At the r²SCAN+rVV10 level, monoclinic MnGaAlTe$_3$Se in P2, no. 3 shows a formation energy of -0.60 eV/atom.

According to r2SCAN, orthorhombic perovskite sodium nickel fluoride has a formation energy of -2.58 eV/atom.